{"compound": "reaction Pt(CH3)2(cod)(g) + 10 O2(g) → Pt(s) + 10 CO2(g) + 9 H2(g)", "system": "cod: 1,5-cyclooctadiene", "method": "ωB97M-V with measured sublimation enthalpies", "remark": "this method missed its lab check", "ΔH(298 K) of reaction [eV]": -41.24}
{"compound": "gas-phase dissociative ionization e⁻ + BBr3(NHMe2) → BBr2(NHMe2) + Br⁺ + 2 e⁻", "method": "PBE0-D3(BJ)//ωB97X-D3(BJ)", "remark": "not checked against measurements", "thermochemical threshold at 0 K [eV]": 15.80}